According to r2SCAN+rVV10, the reaction Ti-O + HF → Ti-F + H-O of one molecule with one Ti-O bond in amorphous SrTiO3 (at one 1.8 Å bond picked as typical, with the attacked Ti bonded to 4 O, and the leaving O to 1 Ti and 3 Sr at angles of 109°, 114° and 124° to the bond, in the product) (remark: a learned potential made the glass; other bonds change too; the molecule falls apart with no barrier; the attacked bond doesn't fully break) has an attacked-Ti Bader charge of 2.23 e, a QTAIM charge of the leaving O atom of -1.32 e, a net Bader charge on the reacting molecule's F of -0.80 e and a Bader charge on the transferred H atom of 0.57 e. At the r2SCAN+rVV10 level, the reaction Ti-O + CH3OH → Ti-OCH3 + H-O of one molecule with one Ti-O bond in amorphous TiO2 (at one 1.93 Å bond picked for a low product, with the attacked Ti bonded to 5 O, and the leaving O to 2 Ti at an angle of 155° to the bond, before the molecule comes) (remark: a learned potential made the glass) shows an attacked-Ti Bader charge of 2.32 e and a QTAIM charge of the leaving O atom of -1.10 e. At the r2SCAN+rVV10 level, the reaction Ti-O + NH3 → Ti-NH2 + H-O of one molecule with one Ti-O bond in TiSi$_{2}$O$_{6}$ (amorphous) (at one 2.18 Å bond picked for a low product, with the attacked Ti bonded to 6 O, and the leaving O to 3 Ti at angles of 92° and 98° to the bond, at the transition state) (remark: a learned potential made the glass; other bonds change too) shows an attacked-Ti Bader charge of 2.31 e, a QTAIM charge of the leaving O atom of -1.16 e, a net Bader charge on the reacting molecule's N of -1.38 e and a Bader charge on the transferred H atom of 0.54 e.